First-principles data

With DFT (r2SCAN), we obtain for the (10-11) surface of Sc2BS [R-3m] a work function Φ of 2.58 eV.
With DFT (r2SCAN), we obtain for ZnHgAsCl [No. 33] a modulus of elasticity in shear of 9 GPa and a tensile modulus of 20 GPa.
With r²SCAN+rVV10, we obtain for the potassium tantalum selenide KTaSe3 [No. 194] a D_calc of 5.61 g/cm³, an energy above the convex hull of competing phases of 26 meV atom⁻¹, a cohesive energy per atom of 4.55 eV per atom and a DOS at EF of 0.32 per eV per atom.
With DFT (r2SCAN), we obtain for CsRb3Ir4Ta4O24 [Pmm2] a modulus of elasticity in shear of 75 GPa and a tensile modulus of 184 GPa.
With DFT (r2SCAN), we obtain for Ta7HfGe8As7Se [No. 99] a volume of 17.2 Å³/atom.
Calculations on VBiTeO6 [No. 113] with DD-r²SCANH with spin-orbit coupling yield a DD-r2SCANH minimum direct gap minus fundamental gap of 0.00 eV.
Calculations on LiSiB6 [No. 64] with r²SCAN+rVV10 yield a modulus of elasticity in shear of 150 GPa and a tensile modulus of 348 GPa.
With r²SCAN+U, we obtain for BaCr2VO6 [Cmcm] a calculated lowest direct bandgap of 1.41 eV.
Calculations on Zr2TaB6 [P6/mmm] with DFT (r2SCAN) yield a magnetic moment of 0.00 μB per atom.
Calculations on the cesium yttrium antimonide Cs3YSb2 [No. 72] with hybrid DFT (HSE06) yield a calculated band gap Eg of 1.31 eV.
With anisotropic Eliashberg theory in r²SCAN, we obtain for Ni4ZrScB4C2 [No. 99] (spin-orbit: if heavy) a Tc (anisotropic Eliashberg, r2SCAN, any SOC correction included) of 8.1 K.
Calculations on the (001) surface of SiOS [P212121] with r²SCAN+D4 yield a surface energy of 1.10 J m-2.